DFT results

When the (010) facet of BaCaSi [Pnma, orthorhombic] (thickness t = 7.5 Å) is calculated with HSE06 hybrid DFT, the electron affinity is 2.5 eV.

We ran r2SCAN meta-GGA on the (100) facet of AgCd₂GaS₄ [I4̄2m, tetragonal] (thickness t = 14.4 Å) and found that its electron affinity is 5.0 eV.

We ran PBEsol+D3(BJ) on the (100) facet of ordered Ga₀.₂Al₀.₈N [I4̄, tetragonal] (thickness t = 3.5 Å) and found that its electron affinity is 4.9 eV.

When the (001) facet of Cl₆Pb₂Pd [P2₁/c, monoclinic] (thickness t = 8.1 Å) is calculated with DFT (PBEsol), the electron affinity is 4.8 eV.

We ran TASK on an isolated sheet of ordered WS₁.₅Te₀.₅ [P2/m, monoclinic] (3L) (remark: doubtful) and found that its electron affinity is 3.0 eV.

We ran HISS on the (001) facet of lithium superoxide (LiO₂) [Pa3̄, cubic] (thickness t = 9.6 Å) and found that its electron affinity is 4.3 eV.

When the (110) facet of ordered Ba₀.₅Sr₀.₅Te [P4/mmm, tetragonal] (thickness t = 17.0 Å) is calculated with rev-vdW-DF2, the electron affinity is 2.9 eV.

When a (112̄0)-oriented film of Mg₂PbS₃ (slab thickness of about 8 Å, surface indexed in the ordered cell) is calculated with HSE03, the electron affinity is 3.0 eV.

When an Al(Si) center in a sheet of silicon phosphide (SiP) (substitution level 1/32) is calculated with r²SCAN+rVV10 (remark: doubtful), the electron affinity is 5.9 eV.

We ran r²SCAN+D4 on the (010) facet of LaPTe [Pnma, orthorhombic] (thickness t = 4.0 Å) and found that its electron affinity is 4.6 eV.

When the (110) facet of wolframite nickel tungstate (thickness t = 7.1 Å) is calculated with LDA+U (remark: not the ground state), the electron affinity is 6.1 eV.

We ran DFT (PBEsol) on the (100) facet of Ag₂AlBSe₄ [I4̄, tetragonal] (thickness t = 14.4 Å) and found that its electron affinity is 4.8 eV.

When the (100) facet of copper(II) tantalate (CuTa₂O₆) [P1̄, triclinic] (thickness t = 10.9 Å) is calculated with DFT (PBEsol) (remark: not the ground state), the electron affinity is 5.5 eV.

When the (001) surface of rutile MgF2 [P42/mnm] (13.8 Å film) is calculated with r²SCAN+D4, the electron affinity is 1.2 eV.

We ran HLE17 on the (112̄0) facet of Al₄AsN₂P [P3m1, trigonal] (thickness t = 8.8 Å) and found that its electron affinity is 4.3 eV.

We ran r2SCAN meta-GGA on the (112̄0) facet of BeK₄P₂ [R3̄m, rhombohedral] (thickness t = 8.3 Å) and found that its electron affinity is 2.1 eV.

When an isolated sheet of Bi₂SSe₂ [R3m, rhombohedral] (2L) is calculated with HSE06+D3 (remark: doubtful), the electron affinity is 5.5 eV.

When the (112̄0) facet of barium metatantalate (BaTa₂O₆) [P3̄1m, trigonal] (thickness t = 10.7 Å) is calculated with DFT (PBEsol), the electron affinity is 3.1 eV.

When the (100) surface of In5GaSb6 [C2] (6.8 Å film) is calculated with TM, the electron affinity is 4.3 eV.

When the (101̄0) facet of beta-sodium azide (thickness t = 6.3 Å) is calculated with DFT (PBEsol), the electron affinity is 2.8 eV.

We ran DFT (PBEsol) on the (010) surface of MgCdS2 [Pna21] (4.1 Å film) and found that its electron affinity is 3.6 eV.

When the (010) facet of Cd₂HgSe₂Te [Cm, monoclinic] (thickness t = 8.8 Å) is calculated with HISS, the electron affinity is 4.1 eV.

We ran HSE06 hybrid DFT on the (010) facet of F₆LuRb₃ [C2/m, monoclinic] (thickness t = 9.9 Å) and found that its electron affinity is 1.7 eV.

We ran DFT (PBEsol) on Pb substituting for Sc in a sheet of ScPS4 (1 in 6) and found that its electron affinity is 6.2 eV.